Calculated properties

DFT (r2SCAN) run on rock-salt ThN in Fm-3m, (001) surface, 12.8 Å film finished: surface energy γ = 1.29 J/m2
hybrid DFT (HSE06) run on Ta₃Ru₄Al in P4/mmm, zinc substituting for aluminum (ZnAl), on 1 of 4 sublattice sites finished: DOS within ~0.4 eV of EF = 0.392 states/eV per atom
hybrid DFT (HSE06) run on ScCo₆Ge₆(101̄1) in P6/mmm, 7.5 Å thick film finished: calculated E_gap = 0.00 eV
r²SCAN+SOC run on TaPdCu₄ in F4̄3m, neutral palladium on the tantalum site (PdTa), 24-atom simulation cell, with respect to the elemental phases finished: E_form = 0.28 eV
vdW-DF2 run on Fe₅Al₄Si(110) in P4/mmm, 8.0 Å thick film finished: total magnetic moment per atom = 0.47 μ_B/atom
optB88-vdW run on Sc3NiZn2 in C2/m finished: DOS within ~0.4 eV of EF = 0.764 states/eV per atom
DFT (LDA) run on rock-salt plutonium bismuthide(110), 8.9 Å thick film (remark: not the ground state) finished: DOS within ~0.2 eV of EF = 5.896 states/eV per atom, spin polarization near the Fermi level = 93.00 %, maximum local spin moment = 5.294 Bohr magnetons
DFT (r2SCAN) run on ZrTa₂Nb₃(110) in P4/mmm, 9.3 Å thick film finished: surface energy γ = 2.11 J/m2
DFT (r2SCAN) run on NiIn₂Te₄ in I4̄, platinum substituting for nickel (PtNi), on 1 of 5 sublattice sites (remark: doubtful: the cells may be in different spin or electronic states, so their differences needn't come from the stated change) finished: substitution energy = 0.02 eV
hybrid DFT (HSE06) run on CuPSe in Pnma, zinc substituting for copper (ZnCu), on 1 of 8 sublattice sites finished: substitution energy = -0.30 eV
DFT (r2SCAN) run on SrCuF4 in I4/mcm, neutral Cu vacancy, 24-atom cell (remark: doubtful) finished: total magnetization of the cell = 3 Bohr magnetons
BLYP run on ordered Hf₀.₅Zr₂.₅Cu₅ in I4/mmm (remark: doubtful: it includes the strain energy of another functional's geometry) finished: energy of mixing ΔE_mix (reference states: Zr₃Cu₅ and Hf₃Cu₅, both in space group P4/mmm) = -1.641 meV atom⁻¹
optB86b-vdW run on Rh₃NiZn₄ in P4/mmm, gold substituting for nickel (AuNi), on 1 of 4 sublattice sites (remark: doubtful: it includes the strain energy of another functional's geometry) finished: substitution energy = 0.07 eV
DFT-PBEsol run on LuZnSn₂, slab cut parallel to the (100) plane, thickness of about 8 Å, with substitution of the outermost Lu by Y finished: work function = 3.84 eV
r²SCAN+rVV10 run on Fe₄Co₃(0001) in R3̄m, 17.0 Å thick film finished: maximum local spin moment = 3.271 Bohr magnetons
hybrid DFT (HSE06) run on Sc5GeSe5 in C2/m finished: calculated E_gap = 0.00 eV
rSCAN run on ZrTi3B2 in Cm (remark: doubtful: it includes the strain energy of another functional's geometry) finished: formation energy per atom = -0.52 eV per atom
DFT-PBEsol run on MgNb₂Ir₂(100) in P4/mbm, 11.5 Å thick film finished: work function = 4.16 eV
DFT (r2SCAN) run on La₂Au₆Al in P3̄m1, neutral hydrogen at an interstitial site (Hᵢ), 27-site supercell finished: greatest distance moved by any host atom = 0.237 angstrom
r²SCAN+rVV10 run on plumboselite (Pb₃SeO₅) in Cmc2₁, isolated sheet, layer number N = 1 finished: E_vac − E_CBM = 2.18 eV
r²SCAN+rVV10 run on GeSeTe in P2₁/m finished: DOS within ~0.2 eV of EF = 0.040 states/eV per atom
r²SCAN+D3(BJ) run on Pt₃Ag₅ in R3̄m, gold substituting for silver (AuAg) (site 1 of 3), on 1 of 20 sublattice sites finished: substitution energy = 0.00 eV
r²SCAN+SOC run on CaIrAl4Si2 in P4/mmm, neutral Si-on-Al antisite, 32-atom cell finished: DOS within ~0.4 eV of EF = 0.207 states/eV per atom
DFT (LDA) run on Pd₃NiSb₈(0001) in R3̄, 7.4 Å thick film (remark: doubtful: it includes the strain energy of another functional's geometry) finished: surface energy γ = 1.14 J/m2